1. octafluorocyclobutane adsorbed on bare rutile TiO2(110), associative (non-dissociative) adsorption at 0.87 nm⁻²: r2SCAN+rVV10 shortest bond from adsorbate F to surface Ti 2.50 Å, largest change in C-F bond length on adsorption 0.023 Å
2. atomic F adsorbed on TiN(111), with a full layer of O in the places of the next N, coverage 1.08 per nm²: r2SCAN+rVV10 (remark: an idealized termination; a bond of the surface opens) shortest bond from adsorbate F to surface Ti 1.75 Å